CH₃CHCHC* dissociation to CH₂CHCHC* + H* at the (110) surface of molybdenum was studied in harmonic transition-state theory on optB88-vdW//rev-vdW-DF2 (remark: the same calculation in rev-vdW-DF2 missed its lab check on barriers), where its log10(k_f/s⁻¹) at 200 °C equals 8.2, its log10(k_f/s⁻¹) at 300 °C equals 9.0, its log10(k_f/s⁻¹) at 400 °C equals 9.6 and its base-10 logarithm of the per-site reverse rate constant in s⁻¹ at 300 °C and unit coverages equals 3.6.

the reaction cyclo[C(CHC)CH(O)CHCCCH]* → cyclo[C(CH)CH(O)CHCCCH]* + C* on Ru(10-11) was studied in harmonic transition-state theory on r2SCAN+rVV10//rev-vdW-DF2 (remark: the same calculation in rev-vdW-DF2 missed its lab check on barriers), where its log10(k_f/s⁻¹) at 200 °C equals 2.5, its log10(k_f/s⁻¹) at 300 °C equals 4.4, its log10(k_f/s⁻¹) at 400 °C equals 5.7 and its base-10 logarithm of the per-site reverse rate constant in s⁻¹ at 300 °C and unit coverages equals -0.4.

Within harmonic transition-state theory on optB88-vdW//rev-vdW-DF2, H loss from Ta(NH₃)Br₄* to give Ta(NH₂)Br₄* and H* on the N-terminated (101̄1) facet of epsilon-TaN (remark: the same calculation in rev-vdW-DF2 missed its lab check on barriers; a reactant or product has no intact minimum) is found to have a log10(k_f/s⁻¹) at 200 °C of 1.7, a log10(k_f/s⁻¹) at 300 °C of 3.7 and a log10(k_f/s⁻¹) at 400 °C of 5.0.

the reaction SiBr3N(CH3)2* → N(CH3)2* + SiBr3* on Si-terminated tetragonal MoSi2(112) was studied in harmonic transition-state theory on RPBE//rev-vdW-DF2 (remark: only an estimate, as no saddle converged; the reactant is unbound in this method, so this means little), where its log10(k_f/s⁻¹) at 200 °C equals 5.6, its log10(k_f/s⁻¹) at 300 °C equals 7.1 and its log10(k_f/s⁻¹) at 400 °C equals 8.1.

Within harmonic transition-state theory on r2SCAN+rVV10//rev-vdW-DF2, cyclo[CH(CH₂CH₃)CH₂CH₂CH₂CH₂]* + * → cyclo[C(CH₂CH₃)CH₂CH₂CH₂CH₂]* + H* over Rh(111) (remark: the same calculation in rev-vdW-DF2 missed its lab check on barriers; the slab's lower magnetic state isn't used) is found to have a log10(k_f/s⁻¹) at 200 °C of 5.3, a log10(k_f/s⁻¹) at 300 °C of 6.5, a log10(k_f/s⁻¹) at 400 °C of 7.4, a base-10 logarithm of the per-site reverse rate constant in s⁻¹ at 300 °C and unit coverages of 6.5 and a log10 of the reactive sticking coefficient at 300 °C of -0.5.

HN(CH₃)₂ formation on Al/Rh-terminated RhAl(110) via Al(N(CH₃)₂) + H → Al + HN(CH₃)₂ (all species adsorbed) was studied in harmonic transition-state theory on RPBE//rev-vdW-DF2 (remark: the saddle is only one stage's, and another may be higher; DFT didn't follow the whole path), where its log10 of the site-normalized forward rate constant in s⁻¹ at unit coverages, 200 °C equals -3.8, its log10 of the site-normalized forward rate constant in s⁻¹ at unit coverages, 300 °C equals -0.9, its log10 of the site-normalized forward rate constant in s⁻¹ at unit coverages, 400 °C equals 1.0 and its base-10 logarithm of the per-site reverse rate constant in s⁻¹ at 300 °C and unit coverages equals 10.8.

Within harmonic transition-state theory on r2SCAN+rVV10//rev-vdW-DF2, the Ti(NH₃)Br₃* fragmentation step giving TiBr₃* + NH₃* on a TiN(100) slab with an N/Ti mixed termination (remark: the same calculation in rev-vdW-DF2 missed its lab check on barriers) is found to have a log10(k_f/s⁻¹) at 200 °C of 4.3, a log10(k_f/s⁻¹) at 300 °C of 5.8 and a log10(k_f/s⁻¹) at 400 °C of 6.9.

Within harmonic transition-state theory on RPBE//rev-vdW-DF2, the reaction Ru(chd)(CO)2* → Ru(CO)2* + chd* on Ru/Si-terminated CsCl-type RuSi(110) (chd: 1,3-cyclohexadiene) is found to have a log10(k_f/s⁻¹) at 200 °C of -2.1, a log10(k_f/s⁻¹) at 300 °C of 0.5, a log10(k_f/s⁻¹) at 400 °C of 2.4 and a base-10 logarithm of the per-site reverse rate constant in s⁻¹ at 300 °C and unit coverages of 2.3.

Within harmonic transition-state theory on RPBE//rev-vdW-DF2, the elementary step AlHCl₂* → AlHCl* + Cl* at the Al/Co-terminated (110) surface of CoAl is found to have a log10(k_f/s⁻¹) at 200 °C of 10.4, a log10(k_f/s⁻¹) at 300 °C of 10.7, a log10(k_f/s⁻¹) at 400 °C of 11.0, a base-10 logarithm of the per-site reverse rate constant in s⁻¹ at 300 °C and unit coverages of 9.5 and a log10 of the reactive sticking coefficient at 300 °C of 0.0.

Within harmonic transition-state theory on r2SCAN+rVV10//rev-vdW-DF2, the reaction Cu(C2H5)* + H* → Cu* + C2H6* on Al-terminated θ-CuAl2(001) (remark: the same calculation in rev-vdW-DF2 missed its lab check on barriers; a lower minimum lies just before the saddle) is found to have a log10 of the site-normalized forward rate constant in s⁻¹ at unit coverages, 200 °C of 6.8, a log10 of the site-normalized forward rate constant in s⁻¹ at unit coverages, 300 °C of 7.8 and a log10 of the site-normalized forward rate constant in s⁻¹ at unit coverages, 400 °C of 8.6.

the reaction AlH(CH3)2* + TiCl4* → AlH(CH3)2Cl* + TiCl3* on Al-terminated γ-TiAl(110) was studied in harmonic transition-state theory on optB88-vdW//rev-vdW-DF2 (remark: the same calculation in rev-vdW-DF2 missed its lab check on barriers), where its log10 of the site-normalized forward rate constant in s⁻¹ at unit coverages, 200 °C equals 5.6, its log10 of the site-normalized forward rate constant in s⁻¹ at unit coverages, 300 °C equals 7.1 and its log10 of the site-normalized forward rate constant in s⁻¹ at unit coverages, 400 °C equals 8.1.

Within harmonic transition-state theory on optB88-vdW//rev-vdW-DF2, the reaction NH2N* → NHN* + H* on W(110) (remark: the same calculation in rev-vdW-DF2 missed its lab check on barriers) is found to have a log10(k_f/s⁻¹) at 200 °C of 2.8, a log10(k_f/s⁻¹) at 300 °C of 4.6, a log10(k_f/s⁻¹) at 400 °C of 5.9 and a base-10 logarithm of the per-site reverse rate constant in s⁻¹ at 300 °C and unit coverages of -2.2.